Calculated properties

A (110) slab of zinc-blende Si<sub>0.5</sub>Sn<sub>0.5</sub> (10.7 Å thick hydrogen-passivated film) was studied in HSE06@PBE, where its calculated minimum direct band gap equals 1.633 eV. Within HSE06@PBE, ZrSn<sub>3</sub>S<sub>8</sub> (#10) is found to have a calculated minimum direct band gap of 1.844 eV. Within DFT (PBE), sodium bismuth tetrafluoride (R-3m) is found to have a calculated minimum direct band gap of 4.471 eV. Within HSE06@PBE, a sheet of Hg3AsSe4I (P63mc) (1 layer) is found to have a calculated minimum direct band gap of 2.641 eV.